DFT results

A nearest-neighbor Be_Ga–Be_Ga pair in wurtzite GaN (charge -1, Cs symmetry, local vibrational mode: the 2nd highest of 9) was studied in r2SCAN (remark: may lie within the host's longitudinal optical band), where its harmonic vibrational frequency equals 765 cm-1.

the reactant complex of the gas-phase oxidative addition Rh(hfac)(CO) + H2O → RhH(hfac)(OH)(CO) (singlet; hfac: hexafluoroacetylacetonate) was studied in ωB97X-D3(BJ), where its entropy relative to the separated reactants at 298 K and 1 bar equals -142.0 J/(mol K) and its net charge of the first reactant fragment from Hirshfeld population analysis equals -0.21 e.

Within PBEsol on HSE06 geometries, a nearest-neighbor C_B–Mg_B pair in BN in F-43m, cubic (charge -1, spin 1/2, about C1 symmetry, nucleus: C with 3 N at 1.40 to 1.48 Å, part of the defect and with the most spin) (remark: this charge is never the stable one) is found to have an A_iso(¹³C) of 153 MHz, a ¹³C anisotropic hyperfine parameter b (A∥ = a + 2b) of 58.1 MHz and a Voronoi atomic spin population ρ of 0.451 electrons.

a free-standing (111) film of 6 cation layers cut from polar orthorhombic (Pca21) ZrO2 (polar axis c, with 1 × (OH⁻ added on the positive face and H⁺ added on the negative face), doped with 1 Ge for Zr per 46 Å² cell, dopants in the outermost cation layer at the polarization's negative face) was studied in LDA on r2SCAN+rVV10 geometries (remark: the same calculation in r2SCAN+rVV10 missed its lab check; includes a lasting rearrangement of the host), where its segregation energy of germanium relative to the middle of the film, negative if favourable equals -0.484 eV per Ge.

the reaction Si2H6* → 2 SiH3* on Si-terminated IrSi(011) (axes b < a < c) precovered with 4.4 PF3 per nm² (1.57 nm² cell) was studied in r2SCAN+rVV10//rev-vdW-DF2 (remark: not checked against measurements; an adsorbed state may be short-lived), where its energy change of the surface reaction, each species adsorbed on its own equals -1.37 eV.

Within HSE06, the Pd_Ga defect in CuAu-type In0.5Ga0.5As (an ordered alloy, in its lowest form at each charge) (remark: the spin is unsure; not checked against measurements) is found to have a minimum principal component of the elastic dipole tensor, charge state +1, Fermi level at the valence band maximum (positive for expansion) of -6.1 eV, a middle eigenvalue of the elastic dipole tensor, charge state +1, E_F at the valence band maximum (positive for lattice expansion) of -4.8 eV and a most positive principal value of the elastic dipole tensor for charge state +1, Fermi level pinned at the VBM (positive for an expansive defect) of 7.9 eV.

solid Os(C5Me5)(C11H11) (C11H11 has SMILES Cc1ccc(C)[c-]2cccc12) (molecular crystal, space group P21/c, 4 formula units per primitive cell, hypothetical packing copied from the Ru analogue) was studied in rev-vdW-DF2, where its mean Os–C bond distance equals 2.202 Å, its shortest non-bonded C...H distance between molecules equals 2.62 Å, its shortest intermolecular H···H distance equals 2.21 Å and its shortest intermolecular C···C distance equals 3.42 Å.

the aqueous reaction [Ge(OH)5]⁻ + C2H6O2 → [Ge(C2H4O2)(OH)3]⁻ + 2 H2O (ligand, in any protonation state: ethylene glycol) was studied in LC-ωPBE-D3(BJ)/SMD//B3LYP-D4 with no outer waters (remark: not checked against measurements, and ωB97M-V/SMD's mean absolute error on binding constants is 9.3 log units), where its logarithm of the equilibrium constant (log_10 K) at 25 °C equals 3.6.

Within r2SCAN with half a core hole, the O atom (of those within 4 Å) whose 1s level changes most at an O vacancy (charge 0) in amorphous phase of In-Ga-Zn-O with 4:1:1 cation stoichiometry (remark: such values missed their lab check; a learned potential made the glass; some sites may ionize in a larger cell; some sites aren't minima in HSE06; some sites include a lasting rearrangement of the glass) is found to have an O K-edge onset (σ = 0.25 Mb, 1 eV broadening, calibrated to expt. ZnO peak, avg. of 25 sites) of 531.27 eV, an onset energy E_onset of the O K absorption edge at 0.25 Mb (smallest of 25 site values, 1 eV broadening, calibrated against the measured ZnO peak) of 530.31 eV, a maximum O K-edge absorption onset over 25 sites (cross-section threshold 0.25 Mb, 1 eV broadening, calibrated to the measured ZnO peak) of 532.20 eV, a variability (1 SD) of the O K-edge absorption threshold across 25 sites of 0.59 eV, a mean O K-edge leading-edge position at 0.25 Mb for the 4 sites with 2 In and 1 Ga in the first coordination shell (1 eV broadening, calibrated to the experimental ZnO peak position) of 531.69 eV and a mean O K-edge leading-edge position at 0.25 Mb for the 3 sites with 2 In and 1 Zn in the first coordination shell (1 eV broadening, calibrated to the experimental ZnO peak position) of 530.80 eV.

Within PW6B95-D3(BJ)//ωB97X-D3(BJ), the pre-reaction complex of the gas-phase protolysis PtF6 + HI → PtF5I + HF (triplet) (remark: not checked against measurements; strong spin-orbit coupling is left out) is found to have an enthalpy change from the free reactants at 298 K of -116.8 kJ mol⁻¹.

The W_Ba defect in rhombohedral BaTiO3 was studied in HSE06 (remark: a charge may not be stable), where its 300 K emission peak width (FWHM) for capture of a VBM hole by the +3 charge state equals 0.66 eV.

Rh on Mg's site in MgO in Fm-3m (charge +2, spin 1/2, about D4h symmetry, nucleus: O with 1 Rh at 2.04 Å and 5 Mg at 2.13 to 2.22 Å, 2.04 Å from the atom with the most spin, mean of 2 alike) was studied in HSE06, where its principal component of A(¹⁷O) with the smallest absolute value equals 1.40 MHz, its intermediate-magnitude principal value of the ¹⁷O hyperfine tensor equals -1.64 MHz, its ¹⁷O A-tensor eigenvalue of largest magnitude equals -1.64 MHz and its core-polarisation term of the isotropic ¹⁷O HFCC equals -1.69 MHz.